DFT results

At the PBEsol ΔSCF on r²SCAN+rVV10 geometries level, a C atom (in C12H29N3Ta; bonded to 2 H, N and C; one of 4 alike) of the adsorbed product of the step O-H* + Ta(NtBu)(NEt2)3 → O-Ta(NtBu)(NEt2)2* + HNEt2 on hydroxylated monoclinic ZrO2 (001) facet with 7.5 μ-OH groups per nm² (coverage = 0.93/nm2) (remark: its lab check passed, but had no case like this; the product may have lower forms) shows a core-level C 1s binding energy (from the vacuum level of the adsorbate-free surface, calibrated to one measured line) of 290.21 eV.
According to HISS, one H atom captured in an O vacancy in a-InGaSnO_x (In:Ga:Sn = 1:1:1) (remark: a learned potential made the glass; not checked against measurements; some of its traps are shallow in r2SCAN, and may ionise in a larger cell; at some sites another trap is over 1 eV lower) has a standard deviation over sites of the transition level (+1/-1) of 0.31 eV and a standard deviation over sites of the transition level (+1/-1, after any downhill hop at each charge) of 0.38 eV.
According to r²SCAN+rVV10, the reaction N2H4 → NHNH2* + H* (dissociative adsorption) on bare TiN(100) (1.16 nm² cell) (remark: not checked against measurements; its electronic state is in doubt) has an adsorption energy before reaction (negative if bound) of -1.20 eV, a reaction energy (from the separated reactants to the product) of -0.54 eV and a reaction energy (from the separated reactants to the product, at the best site found) of -1.13 eV.
At the r²SCAN molecular dynamics level, one impact of a neutral 50 eV Ar atom on bare Ru(0001) surface (at normal incidence, aiming point 0.1 Å from the center of the largest gap between surface atoms, line of incidence 1.46 and 1.58 Å from two surface Ru atoms, substrate at 0 K, depths relative to the highest substrate atom, positive into the substrate) (remark: one trajectory, not a mean) shows a depth of the projectile (at 28.8 fs) of -0.01 Å, a depth of the projectile (at 38.7 fs) of 0.68 Å, a depth of the projectile (at 59.6 fs) of 0.10 Å, a depth of the projectile (at 87.7 fs) of -1.21 Å, a depth of the projectile (at 114 fs) of -2.51 Å and a depth of the projectile (at 140.1 fs) of -3.81 Å.
According to harmonic transition-state theory on r²SCAN+rVV10//rev-vdW-DF2, the reaction MoO2(acac)2* → MoO(acac)2* + O* on Mo(110) precovered with 9.1 NH per nm² (1.75 nm² cell, acac: acetylacetonate) (remark: the same calculation in rev-vdW-DF2 missed its lab check on clean surfaces' barriers; the layer has a lower arrangement that the search missed; the barrier may be too high, as the path starts above the reactants' lowest state; the layer rearranges into a higher form than its reference, and a lower one may exist; any barrier to entering the layer is left out; may be too fast, as any rise to the separated fragments isn't counted) has a log10 of the reaction probability per collision from the gas (300 °C, if the layer doesn't block it) of 0.0.
At the DD-PBE0 level, H interstitial in an amorphous In-Si mixed oxide (In:Si = 5:1 by moles of metal) (realization no. 4 of the 155-atom cell) (remark: a learned potential made the glass; the activation energy is too high, to judge by measurements on In-Ga-Zn oxides) shows a long-range migration barrier from the deepest site (charge +1) of 1.38 eV.
According to LC-ωPBE-D3(BJ)/SMD//B3LYP-D4, the aqueous cleavage of the Ge-Ge bond of Ge(GeH3)3-GeH3 (a cluster model of germanium) by NH2O⁻ (3 further explicit waters, etchant at 1 mol/L, direct path with no adduct) (remark: this method missed its lab check; ωB97M-V's barriers for Ge and SiGe are far above those from measured etch rates) has a Gibbs energy barrier at 25 °C (largest rise from the reactants or any minimum reached first) of 142.2 kJ/mol and a log10 of the Eyring rate per bond in s⁻¹ (25 °C, 1 mol/L of etchant) of -12.1.
At the HSE06 on r²SCAN geometries level, a Ga atom (bonded to 4 O; 3.76 Å from the defect) at interstitial H (charge +1; as a hydroxyl; nearest metals Ga at 2.4 Å, Ga at 2.5 Å, Ga at 2.5 Å, Zn at 3.0 Å and Ga at 3.1 Å) in amorphous Ga-Zn-O with Ga:Zn = 5:1 (remark: such values missed their lab check; a learned potential made the glass; the sign means little, as η is near 1) shows a quadrupole coupling C_Q of ⁷¹Ga of -31.3 MHz.
According to HISS, Ti incorporated on the Hf sublattice in ordered Hf0.5Zr0.5O2 in Pc, monoclinic (spin magnetic moments of 0 and 1 μB in charge states 0 and -1, respectively) (remark: such barriers missed their lab check, and real ones can be far lower) has a classical capture barrier from the configuration-coordinate curves (electron capture at charge 0) of 0.37 eV and a Marcus capture barrier (electron capture at charge 0) of 0.39 eV.
At the DD-RSH-CAM level, Li incorporated on the Ge sublattice in alpha-quartz germanium(IV) oxide in P3_121, trigonal (remark: the host's gap may be too wide) shows a transition level above valence band (+2/0) of 4.11 eV, a transition level below conduction band (+2/0) of 4.27 eV, a transition level above valence band (0/-1) of 4.82 eV, a transition level below conduction band (0/-1) of 3.56 eV, a transition level above valence band (-1/-2) of 5.51 eV and a transition level below conduction band (-1/-2) of 2.87 eV.
According to optB88-vdW//rev-vdW-DF2, Al-terminated D0₂₃-ZrAl3(110) with adsorbed Al(N(CH3)2)(C2H5)2 (remark: the same calculation in rev-vdW-DF2 missed its lab check on binding energies; some starts fell apart, so it may be short-lived) has a harmonic free energy of adsorption at 10 Pa (200 °C) of -0.57 eV, a harmonic free energy of adsorption at 10 Pa (300 °C) of -0.26 eV and a harmonic free energy of adsorption at 10 Pa (400 °C) of 0.05 eV.
At the RPBE//r²SCAN+rVV10 level, the etch step (*N)SiF3 + SF4(g) → *N(SF3) + SiF4(g) (SF4 breaking the last Si-N back bond; once the site has reacted with 2 HF; the site also has a dative bond) on β-Si3N4(0001) surface with 6.0 NH2 groups and 6.0 NH groups per nm² (1.50 nm² surface cell) (remark: not checked against measurements; the reference surface relaxed to a lower form) shows an adsorption energy before reaction (negative if bound) of 0.01 eV and a reaction energy (from the separated reactants to the separated products, at the best site found) of -0.58 eV.
According to DFT (PBEsol), the band of the symmetric Ge-B stretch of BH2 bonded to two Ge (one mode per cell) at the reacting site after the step B2H6(g) → BH3* + BH3(g) (at two bonded surface atoms (bare Ge and bare Ge)) on otherwise hydrogen-terminated Si(110) surface (cell area 1.3 nm²) (remark: the product may have lower forms) has a mean length of the stretching bonds of 2.181 Å.
At the DFT (r2SCAN) level, tantalum trialuminide in I4/mmm, tetragonal (D022 structure, [111] tensile loading, all other stress components relaxed to zero) shows a Young's modulus (at small strain) of 281 GPa.
According to DFT (r2SCAN), Rh incorporated on the C sublattice in tantalum aluminum carbide Ta2AlC in P6_3/mmc, hexagonal (remark: not checked against measurements; the whole cell distorts, so it may depend on the cell's size) has a solution energy (against bulk Rh and diamond) of 5.84 eV.
At the hybrid DFT (HSE06) level, a Si atom (bonded to 3 Si at 2.39 to 2.44 Å; 0.0 Å from the defect's centre; 0.2 Å into the Si from the Si/SiO2 interface at the channel's upper face) at a Si dangling bond (backed by three Si) (charge -1; 0.2 Å into the Si from the Si/SiO2 interface at the channel's upper face) in a stack of ZrO2 on Si(001) with an interfacial SiO2 layer (remark: one small model of the interface) shows an intrinsic-atomic-orbital (IAO) charge of Si (ground state) of -0.32 e.